ZnC2O4 (space group P2_1/c) was studied in r2SCAN, where its dω/dP of the highest-frequency phonon equals 2.5 cm-1/GPa, its mode gamma of the highest-energy phonon equals 0.06, its lowest mode gamma of vibrations at 50 cm-1 or higher equals -0.18 and its elastic bulk modulus equals 40 GPa.